## Hf3ZrN4 (R-3m), +3% biaxial strain in the (10-10) plane
SevenNet-l3i5 (machine-learned potential) results
volume: 12.2 Å³ per atom

## O2PbTeTi (Pmm2, no. 25)
DFT-PBEsol results
energy of formation: -1.53 eV per atom